cubic ZnPtHfMg (F-43m) was studied in BEEF-vdW, where its density of states within about 0.2 eV of the Fermi level equals 0.485 states/eV per atom, its mean Fermi velocity equals 4.410 10⁵ m/s, its shear modulus (Hill average) equals 44.55 GPa, its Young's modulus (Hill average) equals 118.7 GPa, its elastic constant C11 equals 147.6 GPa and its elastic constant C12 equals 103.5 GPa.
Within PBEsol, Mg3Pt2PdGa3 (P-62m) (remark: doubtful) is found to have a density of states within about 0.2 eV of the Fermi level of 0.298 states/eV per atom.
Within LDA, tetragonal TaSiP (P4/nmm) is found to have a density of states within about 0.2 eV of the Fermi level of 0.229 states/eV per atom.
VAl (P21/m) (on the lattice of NbAl) was studied in r²SCAN, where its density of states within about 0.2 eV of the Fermi level equals 0.659 states/eV per atom and its mean Fermi velocity equals 2.804 10⁵ m/s.
2H-Ag was studied in r²SCAN, where its density of states within about 0.2 eV of the Fermi level equals 0.267 states/eV per atom and its mean Fermi velocity equals 14.30 10⁵ m/s.
A15 Ta3Au (Pm-3n) (+1% biaxial strain in the (001) plane) was studied in HSE06, where its density of states within about 0.2 eV of the Fermi level equals 1.070 states/eV per atom, its energy relative to the unstrained cell equals 4.864 meV/atom and its mean in-plane stress, positive in tension equals 4.491 GPa.
Within HSE06, hexagonal VTa2C (P63/mmc) is found to have a density of states within about 0.2 eV of the Fermi level of 0.729 states/eV per atom.
Within r²SCAN, rhombohedral AlNi2Co (R-3m) (on the lattice of CoNi2Cu) is found to have a density of states within about 0.2 eV of the Fermi level of 0.767 states/eV per atom, a mean Fermi velocity of 3.600 10⁵ m/s, a spin polarisation near the Fermi level of -60.16 % and a largest spin moment on one atom of 1.960 μB.